Calculated properties

ωB97M-V//ωB97X-D3(BJ) predicts that gaseous WH2Cl3⁻ (anion of: trichlorodihydridotungsten) has a ground-state spin multiplicity of 3.

ωB97M-V//ωB97X-D3(BJ) predicts that gaseous IrH2Cl2⁻ (anion of: dichlorodihydridoiridium) has a ground-state spin multiplicity of 1.

ωB97M-V//ωB97X-D3(BJ) gives gaseous Mo(OSiH2OSiH2Cl)Cl4 a ground-state spin multiplicity of 2.

ωB97M-V//ωB97X-D3(BJ) predicts that gaseous TaFCl2 (name: dichlorofluorotantalum) (remark: a ground state's spin is unsure; spin-contaminated) has a ground-state spin multiplicity of 1.

ωB97M-V//ωB97X-D3(BJ) gives gaseous WCl (name: tungsten monochloride) a ground-state spin multiplicity of 6.

ωB97M-V//ωB97X-D3(BJ) gives gaseous OsI2⁺ (cation of: osmium diiodide) a ground-state spin multiplicity of 6.

ωB97M-V//ωB97X-D3(BJ) gives gaseous Cr(acac)⁺ (cation of: (acetylacetonato)chromium) a ground-state spin multiplicity of 5.

ωB97M-V//PBE0-D3(BJ) gives gaseous PdCl2(PMe3)2 a ground-state spin multiplicity of 1.

ωB97M-V//ωB97X-D3(BJ) gives gaseous ReO3⁺ (cation of: rhenium trioxide) a ground-state spin multiplicity of 1.

ωB97M-V//PBE0-D3(BJ) predicts that gaseous Bi(NMe2) (remark: a ground state's spin is unsure) has a ground-state spin multiplicity of 3.

ωB97M-V//ωB97X-D3(BJ) gives gaseous NiHF (name: fluorohydridonickel) a ground-state spin multiplicity of 3.

ωB97M-V//ωB97X-D3(BJ) predicts that gaseous SiI(NMe2) (name: (dimethylamido)iodosilicon) has a ground-state spin multiplicity of 1.

ωB97M-V//PBE0-D3(BJ) predicts that gaseous Sn(hmds)2 (hmds: bis(trimethylsilyl)amido) has a ground-state spin multiplicity of 1.

ωB97M-V//ωB97X-D3(BJ) predicts that gaseous Al(NH3)⁻ (in loosely held pieces, anion of: amminealuminium) has a ground-state spin multiplicity of 3.

ωB97M-V//ωB97X-D3(BJ) predicts that gaseous Mo(N2)⁺ (cation of: (dinitrogen)molybdenum) has a ground-state spin multiplicity of 6.

ωB97M-V//ωB97X-D3(BJ) predicts that gaseous CoCl2(OH2)⁻ (in loosely held pieces, anion of: aquadichlorocobalt) has a ground-state spin multiplicity of 3.